Computed values

When a neutral vacancy on the hafnium sublattice (V_Hf) in Heusler HfPd₂Sn (space group Fm3̄m, #225) (μ_Hf at the Hf-rich limit) is calculated with r²SCAN, the formation energy E_f is 1.4 eV.
When a neutral vacancy on the tin sublattice (V_Sn) in Mg₂P₄SiSn (space group I4̄, #82) (μ_Sn at the Sn-rich limit) is calculated with r²SCAN (remark: ends as P on Sn's site beside a vacancy of P), the formation energy E_f is 2.9 eV.
We ran r2SCAN+rVV10 on a neutral vacancy on the gold sublattice (V_Au) in AuSnTe (space group P2₁3, #198) (μ_Au at the Au-rich limit) and found that its formation energy E_f is 0.9 eV.
We ran r²SCAN on a neutral vacancy on the magnesium sublattice (V_Mg) in As₂CaMg₂ (space group P3̄m1, #164) (μ_Mg at the Mg-rich limit) and found that its formation energy E_f is 3.4 eV.